Simulation summary

Ir2CrAl (I4/mmm) by r²SCAN with spin–orbit coupling → magnetocrystalline anisotropy constant 3.98 MJ/m³, anisotropy energy E_ani 1.4 meV per magnetic atom
PdAu2Sn4 (C2/m) by DFT (r2SCAN) → hyperbolic bandwidth 0.00 eV, average imaginary part of the interband relative permittivity (800–2500 nm) 53
MnCo (Pm-3m) by r²SCAN with spin–orbit coupling → local orbital moment on Mn for spin quantisation along the a axis 0.009 μB, local orbital moment on Co for spin quantisation along the a axis 0.023 μB
CuIrS2 (R-3m) by DFT (r2SCAN) → cohesive energy including spin-orbit coupling 4.42 eV per atom
LaMg2Rh (Cmcm) by DFT (r2SCAN) → d_NN(La–Rh) 2.59 angstrom, d_NN(Mg–Rh) 2.77 angstrom
struvite-type TlMgPO4·6H2O by r²SCAN shifted to the HSE06 gap with spin–orbit coupling → direct absorption onset at α = 1 μm⁻¹ 5.82 eV, computed absorption onset energy minus bandgap 0.11 eV, direct absorption onset at α = 10 μm⁻¹ 5.88 eV, direct absorption coefficient at 589 nm 0.00 per μm, ideal PCE at 0.5 μm absorber thickness (direct transitions only) 0.0 %
Yb6RuO12 (R-3) by DFT (r2SCAN) → electronic density of states at the Fermi level N(E_F) 0.47 per eV per atom
Hf4CoGa (P4/mcc) by DFT (r2SCAN) → Hf 5d PDOS per atom integrated over occupied states 3.0, occupied Hf 5d band centre relative to E_F -1.63 eV, Co 3d PDOS per atom integrated over occupied states 7.9, occupied Co 3d band centre relative to E_F -2.09 eV, Ga 4s PDOS per atom integrated over occupied states 1.1, occupied Ga 4s band centre relative to E_F -6.61 eV
ScNbSnC (P-6m2) by DFT (r2SCAN) → interband contribution to ε_2 at 3 eV 14, interband contribution to ε_2 at 5 eV 11
pseudo-hollandite TlCr5Se8 by DFT (r2SCAN) → average Bader charge of Tl 0.67 e, average Bader charge of Cr 1.25 e, average Bader charge of Se -0.87 e
BaNi2Ir (R-3m) by DFT (r2SCAN) → average Bader volume of Ba 27.5 Å3, average Bader volume of Ni 14.9 Å3, average Bader volume of Ir 25.6 Å3
K2BaS12O12 (P2/c) by DFT (r2SCAN) → stiffness coefficient c11 27.1 GPa, stiffness coefficient c12 9.4 GPa, stiffness coefficient c13 8.0 GPa, stiffness coefficient c22 24.4 GPa, stiffness coefficient c23 11.0 GPa, stiffness coefficient c33 30.6 GPa